Simulation summary

We ran HSE06+D3 on C14H14N4O4 (space group P-1) and found that its longest distance from N to its first shell of neighbours is 1.415 Å.

We ran PBEsol+SOC on Y2PdZnO6 (space group R-3) and found that its hole mass (harmonic mean over directions) is 1.649 m_e.

When AgI3 (space group R-3m) is calculated with LAK, the volume is 42.2 Å³ per atom.

We ran HSE06+D3 on C2H7N3O2 (space group P-1) (+2.4% biaxial strain in the (010) plane) and found that its theoretical smallest direct gap is 5.310 eV, its energy relative to the unstrained cell is 0.283 meV/atom and its mean in-plane stress, positive in tension is 0.620 GPa.

When Ba2SrTi3O9 (space group Cm) (shear strain of +4.5% between the [001] and [100] directions) is calculated with r2SCAN meta-GGA (remark: doubtful), the hole mass (harmonic mean over directions) is 1.362 m_e.

We ran PET-OMat-S+D3(BJ) (machine-learned potential) on Zn3S2Se (space group P-4m2) and found that its formation energy is -0.79 eV per atom.

When CdAs2 (cadmium diarsenide) (space group I4_122) (+1% equibiaxial strain in (110)) is calculated with r2SCAN+D3(BJ), the theoretical smallest direct gap is 1.148 eV.

When MgCd4Zn3S8 (space group P3m1) is calculated with HSE06 hybrid DFT, the theoretical band gap is 2.38 eV.

When Ca2MnO3 (space group Immm) (+2.4% uniaxial strain parallel to [010]) is calculated with DFT (PBEsol), the magnetic moment is 0.00 μB per atom.

When CdAl4Se7 (space group C2/c) is calculated with r2SCANh, the theoretical band gap is 1.96 eV.

When Pd4AuCuSn2 (space group Pmmm) (-4.5% biaxial strain in the (001) plane) is calculated with PET-OMat-S (machine-learned potential) (remark: without LO-TO splitting), the highest zone-center phonon is 218 cm⁻¹.

When Yb4SiSe3 (space group P2/c) is calculated with SG4 (remark: doubtful: it includes the strain energy of another functional's geometry), the formation energy is -1.45 eV per atom.

We ran OFR2 on YSc2Ge4 (space group Immm) (remark: doubtful: it includes the strain energy of another functional's geometry) and found that its formation energy is -0.73 eV per atom.

We ran PET-OMat-S (machine-learned potential) on IrCoNi2Al4 (space group Amm2) and found that its volume is 12.4 Å³ per atom.

We ran MACE-MPA-0 (machine-learned potential) on layered lithium nickel oxide (space group R-3m) (at a pressure of 8 GPa) and found that its volume is 8.2 Å³ per atom.

When Cu2HgGeTe4 (space group Ama2) is calculated with HSE06 hybrid DFT, the theoretical band gap is 0.00 eV.

When MgZrSi2O7 (space group C2) is calculated with GW (G0W0 from HSE06), the theoretical band gap is 7.63 eV.

We ran MACE-MPA-0 (machine-learned potential) on Nb2Se3 (space group P21/m) (+2.4% biaxial strain in the (100) plane) and found that its energy relative to the unstrained cell is 9.462 meV/atom and its mean in-plane stress, positive in tension is 2.922 GPa.

When Rb2BaCd2S4 (space group C2/m) is calculated with r2SCAN meta-GGA, the formation energy is -1.37 eV per atom.

We ran BLYP on CaRhO6Br (space group P312) (+2.4% equibiaxial strain in (0001)) (remark: doubtful: the gap is so narrow that the bands may be crossed or inverted) and found that its theoretical band gap is 0.05 eV.

When Pd5AgP (space group P4/mmm) is calculated with DFT (PBEsol), the formation energy is -0.31 eV per atom.

When In2BAl5N8 (space group Cm) is calculated with DFT (PBEsol), the formation energy is -0.87 eV per atom.

We ran optPBE-vdW on Fe6PtPd (space group C2/m) (P4/mmm-ordered) and found that its magnetic moment is 2.04 μB per atom.

We ran r2SCAN meta-GGA on LaTeSe2O (space group P4/nmm) (+1.5% equibiaxial strain in (001)) and found that its theoretical band gap is 0.00 eV.